First-principles data

Compound	Symmetry	Case	Functional	Remark	Result
SrLaY2Co	P4/mmm	neutral Y-on-Sr antisite (YSr), calculated in a cell of 30 atoms	DFT (r2SCAN)	-	density of states within about 0.4 eV of the Fermi level 1.132 states/eV per atom
Y5Ru2Au	Fmmm	Ag dopant on an Au site (AgAu), 1 in every 4 substituted	hybrid DFT (HSE06)	-	density of states within about 0.4 eV of the Fermi level 0.642 states/eV per atom
Ir3Rh	-	film, in (0001) orientation,, ca. 11 Å thick	SG4	-	work function 5.49 eV
Mg7In	Fm-3m	Pb dopant on an In site (PbIn), 1 in every 8 substituted	DFT-PBEsol	-	density of states within about 0.4 eV of the Fermi level 0.418 states/eV per atom
Sr2Ag2SeTeF2	P4mm	Y dopant on a Sr site (YSr) (site 1 of 2), 1 in every 8 substituted	hybrid DFT (HSE06)	doubtful: the k-mesh, or the interpolation on it, may be too coarse	calculated widest gap near the Fermi level 1.685 eV
MnFeB2	Amm2	(010)-oriented surface, thickness t = 8.7 Å	HISS	-	calculated band gap 0.00 eV
Rh5NiIn6	P2/m	neutral Rh monovacancy (VRh) (site 2 of 3), calculated in a cell of 24 atoms	DFT (r2SCAN)	-	mean outward shift of the defect site's first shell of neighbours -0.020 Å; largest shift of a host atom 0.071 Å
Ni2GaP	P21/c	-	DFT-PBEsol	-	lowest optical phonon at the zone centre (negative if imaginary) 106.1 cm⁻¹
Na2Te2AsPO10	P1	-	r2SCAN-L	doubtful	hole mass (harmonic mean over directions) 1.315 m_e
Hf2MoPd	P4/mmm	-	DFT-PBEsol	-	density of states within about 0.4 eV of the Fermi level 0.671 states/eV per atom
Ta2Nb2AsP7	P1	-	DFT-PBEsol	-	transverse speed of sound in a polycrystal 3.922 km/s; elastic Debye temperature 514.5 K
BaSn3	-	(0001) film, about 8 Å thick, with Ge for the outermost Sn	DFT-PBEsol	-	mean distance to the nearest neighbour 2.913 Å; height between the outermost atoms 5.157 Å; distance from a replaced site to the nearest atom of the rest of the film 2.939 Å